{"formula": "Ru5Ni2", "sg": "R-3m", "xc": "GGA-PBEsol", "stiffness matrix element C33 [GPa]": 571.5, "stiffness matrix element C44 [GPa]": 131.9, "Poisson's ratio ν_H in the Hill approximation": 0.275, "speed of sound (longitudinal, polycrystalline) [km/s]": 6.612, "S-wave velocity of the polycrystalline material [km/s]": 3.684, "θ_D^el [K]": 523.6}
{"formula": "tetragonal Sr8Ca", "sg": "I4/mmm, no. 139", "xc": "GGA-PBEsol", "stiffness matrix element C33 [GPa]": 16.16, "stiffness matrix element C44 [GPa]": 12.12, "Poisson's ratio ν_H in the Hill approximation": 0.284, "speed of sound (longitudinal, polycrystalline) [km/s]": 2.816, "S-wave velocity of the polycrystalline material [km/s]": 1.547, "θ_D^el [K]": 138.9}